| Compound | Symmetry | System | Method | Remark | Result |
|---|---|---|---|---|---|
| As incorporated at one Si lattice site lying 4.2 Å under the mixed Ru/Si termination of CsCl-type RuSi(110) | - | - | r2SCAN+rVV10 on rescaled rev-vdW-DF2 geometries | the same calculation in rev-vdW-DF2 missed its lab check on pure metals | substitution energy E_sub with AsH3 gas minus 3/2 H2 as the As reservoir and solid Si as the Si reservoir 1.00 eV |
| the reaction SiHN(CH3)2* → N(CH3)2* + SiH* on Si-terminated Mo3Si(110) | - | - | RPBE//rev-vdW-DF2 | not checked against measurements | reaction energy with each species adsorbed separately 0.14 eV |
| gas-phase reaction Ti(OSiMe3)4 → Ti(OSiMe3)3 + OSiMe3 | - | - | a collision-limit estimate on r2SCAN-D4//PBE0-D3(BJ) | not checked against measurements | log10 of the upper limit to the high-pressure-limit rate constant (s⁻¹) at 200 °C -31.7; log10 of the upper limit to the high-pressure-limit rate constant (s⁻¹) at 300 °C -22.2; log10 of the upper limit to the high-pressure-limit rate constant (s⁻¹) at 400 °C -15.5 |
| the reaction HCl* + O* → OH* + Cl* on Al-terminated RuAl(100) | - | - | r2SCAN+rVV10//rev-vdW-DF2 | not checked against measurements | reaction energy with each species adsorbed separately -2.02 eV |
| gas-phase reaction In(NMe2) → In + NMe2 | - | - | a collision-limit estimate on CCSD(T)//PBE0-D3(BJ) | not checked against measurements; spin-orbit coupling is treated only roughly | log10 of the upper limit to the high-pressure-limit rate constant (s⁻¹) at 200 °C -10.5; log10 of the upper limit to the high-pressure-limit rate constant (s⁻¹) at 300 °C -5.8; log10 of the upper limit to the high-pressure-limit rate constant (s⁻¹) at 400 °C -2.6 |
| YIrSi3 | I4mm | r2SCAN-relaxed structure | PBEsol + Boltzmann transport with a constant relaxation time | the same calculation in r2SCAN missed its lab check on Hall coefficients for a constant mean free path | low-field ordinary Hall constant at 295 K for a field applied along the a direction (positive if hole-like) -0.016 ×10⁻¹⁰ m³/C; low-field ordinary RH (295 K, H ∥ c) 2.36 ×10⁻¹⁰ m³/C; ordinary Hall effect (OHE) coefficient averaged over orientations at 295 K (weak field, negative for electrons) 0.776 ×10⁻¹⁰ m³/C |
| the gas-phase reaction HfCl3(OiPr) → HfHCl3 + Me2CO | - | - | r2SCAN-D4//ωB97M-V | not checked against measurements; the saddle lies below the separated products | ΔH‡_298K for a single step 183.8 kJ mol⁻¹ |
| initially bare anatase TiO2(101), after replacing 2.6 O per nm² by S | - | 1.16 nm² surface cell | r2SCAN+rVV10 | from a provisional projection | mean S-Ti ICOHP for added S bonded to 2 Ti -4.29 eV; average covalent bond order ICOBI between S and Ti for newly added S bonded to 2 Ti 1.03 |
| a free-standing (100) film of 6 cation layers cut from θ (C2/m) Al2O3 | - | indexed on a 11.8 × 2.9 × 5.6 Å cell, 2×1 cell, with 1 H2O taken up on each face per 33 Å² cell | r2SCAN+rVV10 | not checked against measurements; sensitive to the arrangement of H | absolute value of the vacuum-level discontinuity across the film 0.01 eV; change in ionization potential relative to the bare film (from the bulk VBM, averaged over both surfaces) -1.26 eV |
| pristine MgO(100) | - | surface O atom (bonded to 5 Mg, and to Si of the adsorbate; 0.1 Å above the adsorbate-free surface's top heavy atom) beside reacted trisilylamine (rearranged), adsorbed at an areal density of 0.71/nm² | PBEsol ΔSCF on r2SCAN+rVV10 geometries | its lab check passed, but had no case like this; other products may be lower | EB(O 1s) (adsorbate-free surface E_vac = 0, calibrated to one experimental line) 534.37 eV; O 1s binding energy shift relative to the substrate peak 0.33 eV |
| Sr-substituted m-phase Hf0.5Zr0.5O2 (P21/c) with a Sr cation fraction of 6.25% and a compensating O-vacancy fraction of 3.12% | - | epitaxial constraint: polar phase (111), biaxial strain +2%, orientation of lowest energy for this phase, 1 SQS, Hf15Zr15Sr2O62 | r2SCAN+rVV10 | - | O effective coordination number 3.3; mean bond distance of O to its bonded neighbours 2.128 Å |
| Al incorporated on the Si sublattice where Si-terminated CoSi2(111) meets Ru(0001) in a coincidence lattice | - | 0.86 nm² of interface per solute atom, supercell with 7:13 surface cells, rotation angle 5.2°, in-plane strains in Ru of 2% and 2% | r²SCAN | not checked against measurements; an idealized interface, with no sites tried inside the Ru; the conductor would break within itself first | free-surface segregation energy from a substitutional site in bulk CoSi2 (negative if bound), solute on the CoSi2 fracture surface -0.05 eV |
| wurtzite AlN with Zn on 8.33% of the cation sites and Hf on 8.33% of the cation sites | - | (0001) film at -1% biaxial strain, one quasi-random Al40Zn4Hf4N48 cell | LDA | not checked against measurements | ε11^S (static, ⊥ c) 8.76; static relative permittivity εr along c at constant strain 11.53 |
| amorphous InGaZnO4 with a surface OH concentration of 6.9 per nm² | - | reaction O-H* + MoO2Cl2 → O-MoO2Cl* + HCl (first ligand exchange), 1.16 nm² surface cell | rev-vdW-DF2//r2SCAN+rVV10 | not checked against measurements; one patch of a glass that a learned potential made | adsorption energy before reaction (negative if bound) -1.46 eV; reaction energy ΔE, separated reactants → separated products -0.73 eV; pre-desorption reaction energy, from separated reactants to adsorbed products -1.05 eV; energy of desorption of the gaseous product 0.31 eV |
| anatase TiO2 with 2 Sc for Ti and 2 interstitial H in 8 formula units | - | lowest arrangement found, stress-free, space group P-1 | r2SCAN+rVV10 | not checked against measurements | average Ti–ligand bond length 1.939 Å; effective coordination number (ECoN) of Ti 5.6; average Sc–ligand bond length 2.077 Å; effective coordination number (ECoN) of Sc 5.9; average H–ligand bond length 0.977 Å; effective coordination number (ECoN) of H 1 |
| 4H-SiC | P63mc | Al_C, most stable configuration of each charge state | r²SCAN | the same atoms are lower as another defect; not checked against measurements | lowest principal value of the elastic dipole tensor for q = -1, EF = E_VBM (positive = expansive) 26.5 eV; intermediate principal component of the defect elastic dipole in charge state -1, Fermi energy at the valence-band maximum, positive for a defect that expands the host 26.5 eV; P1 in the -1 charge state for EF = Ev (elastic dipole principal values ordered P1 ≥ P2 ≥ P3, positive for dilatation of the crystal) 32.2 eV |
| the reaction SiH2Cl2* → SiH2Cl* + Cl* on Co(0001) | - | - | harmonic transition-state theory on rev-vdW-DF2 | this method missed its lab check on barriers; it probably has a faster way to split; only an estimate, as no saddle converged; a reactant or product has no intact minimum | log10 of the backward rate constant in site⁻¹ s⁻¹ at 300 °C and unit coverages -6.1 |
| elementary step MoOCl4* → MoOCl3* + Cl* on O-covered Mo(110) with 6.2 preadsorbed O atoms per nm² | - | surface cell area 1.12 nm² | harmonic transition-state theory on RPBE//rev-vdW-DF2 | an adsorbed state may be short-lived; it may split as it lands; no saddle, as the path falls straight to the products; may be too fast, as any rise to the separated fragments isn't counted | log10 of the forward rate coefficient in s⁻¹ at 200 °C 10.7; log10 of the forward rate coefficient in s⁻¹ at 300 °C 11.0; log10 of the forward rate coefficient in s⁻¹ at 400 °C 11.1 |
| Pt2Al3 | P-3m1 | V_Al | PBEsol + transition-state theory with r2SCAN vibrations | the same calculation in r2SCAN missed its lab check on diffusion in compounds | log10 Dd ∥ c (defect diffusivity in cm²/s, T = 300 °C) -11.2 |
| e + SiCl2I2 → Cl + SiClI2+ + 2e (dissociative ionization, gas phase) | - | - | CCSD(T)//ωB97X-D3(BJ) | not checked against measurements | reaction threshold energy from thermochemistry at 0 K 11.76 eV |
| wurtzite AlN with substitutional Si (4.17% of cations) and substitutional C (4.17% of anions) | - | fully relaxed, single Al46Si2C2N46 SQS, single domain | HSE | the same calculation in r2SCAN+rVV10 missed its lab check | piezo coefficient d33 5.3 pm/V; piezo coefficient d31 -2.1 pm/V; piezo coefficient d15 -2.5 pm/V; effective d33,f of a film clamped by its substrate, along c 4.05 pm/V |
| amorphous oxide with a metal composition of In:Ga:Zn = 3:1:1 | - | In atom (bonded to 6 O; 3.97 Å from the defect) at interstitial H (charge +1; as a hydroxyl; nearest metals In at 2.5 Å, Zn at 2.6 Å, In at 2.8 Å, In at 2.8 Å and Zn at 2.8 Å) | LAK on r2SCAN geometries | such values missed their lab check, which had only other elements; a learned potential made the glass; includes a lasting rearrangement of the glass | ¹¹⁵In quadrupolar coupling constant C_Q -174 MHz |
| gaseous SeCl(NH2)⁺ | - | doublet, cation of: amidochloroselenium | ωB97X-D3(BJ) | - | Se-Cl internuclear distance 2.078 Å; Se-N internuclear distance 1.749 Å; Cl–Se–N angle 99 degrees |
| amorphous oxide with a metal composition of In:Ga:Zn = 1:3:2 | - | O atom (bonded to 2 Ga and 1 Zn; 2.67 Å from the defect) at interstitial H (charge +1; as a hydroxyl; nearest metals Zn at 2.4 Å, In at 2.5 Å, In at 2.8 Å, Ga at 2.9 Å and Zn at 2.9 Å) | r²SCAN | not checked against measurements; a learned potential made the glass; without the cell's charged background, about 0.2 eV higher per unit of positive charge; with the core hole its sign may differ | initial-state contribution to the O 1s binding energy shift from the average over O atoms in the defect-free film 0.36 eV; change in the atom's initial-state O 1s binding energy on introducing the defect 0.00 eV |
| Ca+Hf co-substituted rocksalt GaN (cation-site fractions: 4.17% Ca, 4.17% Hf) | - | no applied stress, one SQS realization with cell contents Ga44Ca2Hf2N48 | LDA | the same calculation in r2SCAN+rVV10 missed its lab check | energy above the wurtzite phase 716.7 meV per formula unit |
| single Cl-for-O substitution in an amorphous oxide with cation composition In:Ga:Zn = 2:1:2 | - | first shell of the O site before the defect is introduced: Zn at 2.01 Å, In at 2.08, 2.19 and 2.24 Å | r²SCAN | a learned potential made the glass; not checked against measurements; one site in one model | reaction energy for filling the oxygen vacancy with ½Cl2 (charge state 0 → +1, Fermi level at the CBM, negative if favorable) -1.92 eV; reaction energy for filling the oxygen vacancy with ½Cl2 (charge state +2 → +1, Fermi level at the CBM, negative if favorable) -2.75 eV |
| unsupported 8-cation-layer HfO2 (100) slab cleaved from the monoclinic P21/c phase | - | bare surfaces | HSE06 on r2SCAN+rVV10 geometries | not checked against measurements; the k-mesh can miss a band edge | average ionization potential of the two surfaces 8.27 eV; E_vac − E_CBM averaged over both faces 3.02 eV; computed band gap Eg (counting any surface states) 5.26 eV |
| amorphous Ga-Zn oxide (Ga:Zn = 1:2) | - | O atom (neighbours Zn at 1.94 Å (which has 4 O), Zn at 2.03 Å (4 O), Ga at 2.08 Å (5 O), Zn at 2.17 Å (4 O); 3.08 Å from the defect) at an O vacancy holding one H (charge +1; as H on metal; the missing O was bonded to 2 Ga and 2 Zn; nearest metals Ga at 1.7 Å, Zn at 2.5 Å, Zn at 2.7 Å, Zn at 3.4 Å and Ga at 3.6 Å) | r²SCAN | not checked against measurements; a learned potential made the glass; includes a lasting rearrangement of the glass; without the cell's charged background, about 0.2 eV higher per unit of positive charge; with the core hole its sign may differ | initial-state contribution to the O 1s binding energy shift from the average over O atoms in the defect-free film 0.30 eV; change in the atom's initial-state O 1s binding energy on introducing the defect 0.48 eV |
| clean TiSi2(001) with the C54 structure | - | reaction MoO2Cl2 → MoO2Cl* + Cl* at a full inhibitor layer of pyridine (bound by pyridine → C5H4N* + H*; 3.8 per nm²), less one molecule per cell,, 1.57 nm² supercell | r2SCAN+rVV10 | not checked against measurements; other bonds change too; the slab has a lower form | reaction energy to the adsorbed products, relative to the separated reactants -4.78 eV |
| wurtzite GaN | P63mc | B_Ga-Li_Ga complex, most stable configuration of each charge state | HSE | not checked against measurements | defect relaxation volume in charge state -2 at EF = E_VBM -11.6 Å^3; trace of the relaxation volume tensor for q = -2, EF at the CBM -23.8 Å^3; biaxial strain coefficient of the formation energy ((001) plane, tensile strain positive) in charge state -2, Fermi energy at the valence-band maximum 243 meV/%; dE_f/dε for uniaxial stress ∥ [100] (ε > 0 in tension, q = -2, EF = E_VBM, min. over orientations) 55 meV/%; max ∂E_form/∂ε for [100] uniaxial stress, tension positive, maximum taken over orientations, charge state q = -2, εF = VBM 102 meV/% |
| bare copper (111) substrate | - | band of the umbrella of CH3 bonded to C (one mode per cell) at the reacting site after the step EtSH → SEt* + H* (EtSH dissociates at a bond to H), cell area 0.9 nm² | rev-vdW-DF2 | not checked against measurements; the product may have lower forms | IIR per cell (E ⊥ surface) 0.1 km/mol |
| bare NiSi(010), in the setting Pnma, whose b is the shortest axis | - | C atom (in CH2F; bonded to 2 H and F, and to Si of the surface) of reacted CH2F2 (split into CH2F (on Si) and F (on Si)), coverage 0.89 per nm² | RPBE ΔSCF on r2SCAN+rVV10 geometries | not checked against measurements; the thin slab distorts; the surface is metastable, as it has a lower form; other products may be lower | C 1s XPS chemical shift vs. C bonded to 2 H and 2 F in CH2F2 vapor with the adsorbate-free surface's work function added -6.14 eV |